Simulation summary

- SnS$_2$ monolayer/Pt (100): r2SCAN+rVV10 with HSE06 band edges (remark: the sheet didn't stay whole; this method failed a lab check: a barrier's change between two contacts, against spectra) n-type Schottky barrier height 0.36 eV, p-type Schottky barrier height 2.103 eV
- SnS$_2$ monolayer/Td-WTe$_2$: r2SCAN+rVV10 with HSE06 band edges (remark: this method failed a lab check: a barrier's change between two contacts, against spectra) n-type Schottky barrier height 0.26 eV, p-type Schottky barrier height 2.203 eV
- ScCu on Si(110): r2SCAN with HSE06 band edges (remark: this method failed its lab check) n-type Schottky barrier height 0.30 eV, p-type Schottky barrier height 0.82 eV
- Ge channel with a Ti$_{0.7}$Mg$_{0.3}$O$_{1.7}$ dielectric: r2SCAN with hybrid band edges (remark: a learned potential made the glass; this method failed its lab check) ΔE$_c$ (Ti$_{0.7}$Mg$_{0.3}$O$_{1.7}$ relative to Ge) 1.511 eV, ΔE$_v$ (Ge relative to Ti$_{0.7}$Mg$_{0.3}$O$_{1.7}$) 2.858 eV
- CoSi$_2$/Si (110) contact, with H segregation: r2SCAN with HSE06 band edges (remark: this method failed its lab check) n-type Schottky barrier height 0.59 eV, p-type Schottky barrier height 0.53 eV
- FePt3 on AlGaN2(0001): r2SCAN with HSE06 band edges (remark: this method failed its lab check) n-type Schottky barrier height 2.55 eV, p-type Schottky barrier height 1.63 eV
- monolayer MoS2 on ZrC(100): r2SCAN+rVV10 with HSE06 band edges (remark: this method failed a lab check: a barrier's change between two contacts, against spectra) n-type Schottky barrier height 0.184 eV, p-type Schottky barrier height 1.894 eV
- cubic LuMg (111) deposited on trirutile MgTa$_2$O$_6$ (101): r2SCAN+rVV10 with HSE06 band edges (remark: this method failed a lab check: a barrier's change between two metals on one substrate) n-type Schottky barrier height 0.27 eV, p-type Schottky barrier height 4.17 eV
- Rh(001) on LaAlO3(11−20) (rhombohedral perovskite structure): r2SCAN+rVV10 with HSE06 band edges n-type Schottky barrier height 2.06 eV
- cubic VH$_2$ (111) deposited on orthorhombic AgCuS (001): r2SCAN+rVV10 with HSE06 band edges (remark: this method failed a lab check: a barrier's change between two metals on one substrate) n-type Schottky barrier height 0.77 eV, p-type Schottky barrier height 0.36 eV
- scheelite-structured CaMoO$_4$ (112) covered by Cr (110): r2SCAN+rVV10 with HSE06 band edges n-type Schottky barrier height 0.59 eV
- hexagonal TaSi$_2$ (10$\bar{1}$0) deposited on orthorhombic PbZrO$_3$ (100): r2SCAN+rVV10 with HSE06 band edges (remark: this method failed a lab check: a barrier's change between two metals on one substrate) n-type Schottky barrier height 1.24 eV, p-type Schottky barrier height 2.30 eV
- I4/mmm ZrAl3(001) on R-3m CuAlO2(01-12): r2SCAN+rVV10 with HSE06 band edges (remark: this method failed a lab check: a barrier's change between two metals on one substrate) n-type Schottky barrier height 1.59 eV, p-type Schottky barrier height 1.91 eV
- PtSe$_2$ monolayer/HfTe$_2$: r2SCAN+rVV10 with HSE06 band edges (remark: this method failed a lab check: a barrier's change between two contacts, against spectra) n-type Schottky barrier height 0.794 eV, p-type Schottky barrier height 0.947 eV
- GaN channel with a Ta$_{0.8}$Zr$_{0.2}$O$_{2.4}$ dielectric: r2SCAN with hybrid band edges (remark: a learned potential made the glass; this method failed a lab check: barrier for electrons) ΔE$_c$ (Ta$_{0.8}$Zr$_{0.2}$O$_{2.4}$ relative to GaN) 1.315 eV
- Co$_2$Si/GaN (000$\bar{1}$) contact: r2SCAN with HSE06 band edges (remark: this method failed its lab check) n-type Schottky barrier height 1.07 eV, p-type Schottky barrier height 2.08 eV
- GdB$_2$/α-Ga$_2$O$_3$ (11$\bar{2}$0) contact: r2SCAN with HSE06 band edges (remark: this method failed its lab check; 4f levels left out) n-type Schottky barrier height -0.02 eV, p-type Schottky barrier height 4.64 eV
- InSe monolayer/WSi$_2$ (110): r2SCAN+rVV10 with HSE06 band edges (remark: the sheet didn't stay whole; this method failed a lab check: a barrier's change between two contacts, against spectra) n-type Schottky barrier height 0.477 eV, p-type Schottky barrier height 1.935 eV
- amorphous HfTiO4 on GaN: r2SCAN with hybrid band edges (remark: a learned potential made the glass; this method failed a lab check: barrier for electrons) ΔE$_c$ (HfTiO$_4$ relative to GaN) 1.15 eV
- rock salt-structured NaF (001) covered by CoAl (110): r2SCAN+rVV10 with HSE06 band edges n-type Schottky barrier height 3.75 eV
- Lu$_3$Si$_5$/Si (111) contact, with S segregation: r2SCAN with HSE06 band edges (remark: this method failed its lab check) n-type Schottky barrier height 0.20 eV, p-type Schottky barrier height 0.91 eV
- Pmmn Cu3Sn(100) on Pnma ScAlO3(001): r2SCAN+rVV10 with HSE06 band edges (remark: this method failed a lab check: a barrier's change between two metals on one substrate) n-type Schottky barrier height 3.05 eV, p-type Schottky barrier height 3.49 eV
- Pm-3m TaIr3(100) on F-43m TaRuSb(100): r2SCAN+rVV10 with HSE06 band edges (remark: this method failed a lab check: a barrier's change between two metals on one substrate) n-type Schottky barrier height 0.71 eV, p-type Schottky barrier height 0.54 eV
- trigonal Sc$_2$C (10$\bar{1}$0) deposited on M'-GdTaO$_4$ (001): r2SCAN+rVV10 with HSE06 band edges (remark: this method failed a lab check: a barrier's change between two metals on one substrate; 4f levels left out) n-type Schottky barrier height 0.60 eV, p-type Schottky barrier height 5.01 eV
- spinel-structured ZnGa$_2$O$_4$ (001) covered by Fe (110): r2SCAN+rVV10 with HSE06 band edges n-type Schottky barrier height 0.86 eV
- Pt3Si on AlGaN2(0001): r2SCAN with HSE06 band edges (remark: this method failed its lab check) n-type Schottky barrier height 2.26 eV, p-type Schottky barrier height 1.92 eV
- SnS monolayer/Ti (10$\bar{1}$1): r2SCAN+rVV10 with HSE06 band edges (remark: the sheet didn't stay whole; this method failed a lab check: a barrier's change between two contacts, against spectra) n-type Schottky barrier height 0.841 eV, p-type Schottky barrier height 1.297 eV
- 3C-SiC channel with a Si$_{0.7}$Zn$_{0.3}$O$_{1.7}$ dielectric: r2SCAN with hybrid band edges (remark: a learned potential made the glass; this method failed its lab check) ΔE$_c$ (Si$_{0.7}$Zn$_{0.3}$O$_{1.7}$ relative to 3C-SiC) 2.589 eV, ΔE$_v$ (3C-SiC relative to Si$_{0.7}$Zn$_{0.3}$O$_{1.7}$) 2.79 eV
- rhombohedral trifluoride-structured AlF$_3$ (10$\bar{1}$0) covered by Cd (0001): r2SCAN+rVV10 with HSE06 band edges n-type Schottky barrier height 1.58 eV
- tetragonal Ta$_3$B$_2$ (110) deposited on trigonal SnS$_2$ (0001): r2SCAN+rVV10 with HSE06 band edges (remark: this method failed a lab check: a barrier's change between two metals on one substrate) n-type Schottky barrier height 0.74 eV, p-type Schottky barrier height 1.54 eV
- TaCr$_2$/Ga$_2$AsSb (110) contact: r2SCAN with HSE06 band edges (remark: this method failed its lab check) n-type Schottky barrier height 0.20 eV, p-type Schottky barrier height 0.22 eV
- LaPt$_2$/AlGaAs$_2$ (001) contact: r2SCAN with HSE06 band edges (remark: this method failed its lab check) n-type Schottky barrier height 0.66 eV, p-type Schottky barrier height 1.08 eV